First-principles data

With HSE06-D3(BJ)//r2SCAN+rVV10 with a CCSD(T) cluster correction, we obtain for the etch step (*Si)2(*SiF)Si• + CH3Cl(g) → (*Si)2(*SiF)SiCl + CH3(g) (the dangling bond taking Cl from CH3Cl) on (2×1)-reconstructed Si(100) surface with each dimer atom capped by a single F (1.18 nm² cell) (remark: not checked against measurements) an adsorption energy before reaction (negative if bound) of -0.34 eV, a reaction energy (from the separated reactants to the separated products) of -0.46 eV, a reaction energy (from the separated reactants to the adsorbed products, before desorption) of -0.57 eV and a desorption energy of the gaseous product of 0.11 eV. With RPBE//r2SCAN+rVV10, we obtain for the etch step (*CH2)(*O)2SiF + HF(g) → (*O)2SiF2 + *CH3 (HF breaking the Si-C back bond; CH2 in place of one of the site's O neighbours) on silanol-terminated alpha-cristobalite SiO2 (101) surface, 4.9 OH nm⁻², all single silanols (1.63 nm² cell) (remark: not checked against measurements) an adsorption energy before reaction (negative if bound) of -0.41 eV and a reaction energy (from the separated reactants to the product) of 0.22 eV.